1. Cs5Na4Bi in P4/m, wavelength: 555, thickness: 200: r²SCAN+rVV10 absolute reflectance anisotropy between polarizations at 555 nm 16 points
2. CaLaC<sub>4</sub> (calcium lanthanum carbide) in I4<sub>1</sub>/amd, no. 141: DFT (r2SCAN) absolute reflectance anisotropy between polarizations at 555 nm 53 points
3. FeO<sub>9</sub>ReSr<sub>3</sub>V in P-3m1, no. 164: DFT (r2SCAN) absolute reflectance anisotropy between polarizations at 555 nm 4 points
4. Cu2SCl in I-42d: DFT (r2SCAN) absolute reflectance anisotropy between polarizations at 555 nm 7 points
5. Cu3BS4 in P-43m, cubic: DFT (r2SCAN) absolute reflectance anisotropy between polarizations at 555 nm 0 points
6. CaY<sub>4</sub>BiSe<sub>4</sub> (calcium yttrium bismuth selenide) in I4/m, no. 87: r²SCAN+rVV10 absolute reflectance anisotropy between polarizations at 555 nm 5 points
7. F<sub>3</sub>O<sub>9</sub>TaW<sub>3</sub> in R32, no. 155: DFT (r2SCAN) absolute reflectance anisotropy between polarizations at 555 nm 3 points
8. CaY<sub>3</sub>Te<sub>4</sub> (calcium yttrium telluride) in Pm-3m, no. 221: r²SCAN+rVV10 absolute reflectance anisotropy between polarizations at 555 nm 0 points